Computed values

crystal, case, functional, remark, longitudinal acoustic velocity along c (open circuit) [km/s]
hexagonal wurtzite GaN with a cation-site Zn fraction of 2.08% and an anion-site O fraction of 2.08%, "zero stress, one Ga47ZnN47O special quasirandom structure (SQS)", DFT (PBEsol), not checked against measurements, 7.92
wurtzite AlN with 16.7% Sb on the cation sublattice, "zero stress, one Al40Sb8N48 special quasirandom structure (SQS)", hybrid DFT (HSE06), -, 8.99
hexagonal wurtzite Al0.67Sc0.33N with a cation-site Hf fraction of 4.17% and an anion-site C fraction of 4.17%, "zero stress, one Al30Sc16Hf2C2N46 special quasirandom structure (SQS)", DFT (LDA), -, 7.96
wurtzite GaN with B on 16.7% of the cation sites, "(0001) film at +3% biaxial strain, one quasi-random Ga40B8N48 cell", DFT (LDA), not checked against measurements, 8.35
wurtzite Al0.67Sc0.33N with 16.7% B on the cation sublattice, "(0001)-oriented film at 0% biaxial strain, single Al24Sc16B8N48 special quasirandom structure", DFT (r2SCAN), not checked against measurements, 8.53
wurtzite Al0.75Sc0.25N with 4.17% Lu on the cation sublattice, "zero stress, one Al34Sc12Lu2N48 special quasirandom structure (SQS)", DFT (r2SCAN), -, 8.73
Zn-Zr co-doped wurtzite Al0.75Sc0.25N with 4.17% Zn and 4.17% Zr on the cation sites, "zero stress, one Al32Sc12Zr2Zn2N48 special quasirandom structure (SQS)", DFT (LDA), -, 8.52
Zn-Ge co-doped wurtzite GaN with 8.33% Zn and 8.33% Ge on the cation sites, "zero stress, one Ga40Zn4Ge4N48 special quasirandom structure (SQS)", DFT (r2SCAN), not checked against measurements, 7.98
Mg-Ge co-doped wurtzite AlN with 12.5% Mg and 12.5% Ge on the cation sites, "zero stress, one Al36Mg6Ge6N48 special quasirandom structure (SQS)", DFT (LDA), -, 10.00
"w-ZnO with 50% Mg on the cation sublattice, ordered as complete columns parallel to c", "no external stress, supercell composition Zn24Mg24O48", DFT (LDA), not checked against measurements, 7.10
wurtzite ZnO with 8.33% Be on the cation sublattice, "zero stress, one Zn44Be4O48 special quasirandom structure (SQS)", DFT (LDA), not checked against measurements, 6.77
Mg-Si co-doped wurtzite GaN with 12.5% Mg and 12.5% Si on the cation sites, "zero stress, one Ga36Mg6Si6N48 special quasirandom structure (SQS)", hybrid DFT (HSE06), not checked against measurements, 8.34
wurtzite AlN with 8.33% La on the cation sublattice, "(0001)-oriented film at +3% biaxial strain, single Al44La4N48 special quasirandom structure", DFT (PBEsol), not checked against measurements, 8.92
wurtzite GaN with 16.7% In on the cation sublattice, "(0001)-oriented film at -2% biaxial strain, single Ga40In8N48 special quasirandom structure", DFT (r2SCAN), not checked against measurements, 7.87
wurtzite GaN with 8.33% In on the cation sublattice, "zero stress, one Ga44In4N48 special quasirandom structure (SQS)", DFT (r2SCAN), not checked against measurements, 7.86
wurtzite Ga0.75Sc0.25N with B on 8.33% of the cation sites, "stress-free, one quasi-random Ga32Sc12B4N48 cell", DFT (PBEsol), not checked against measurements, 7.30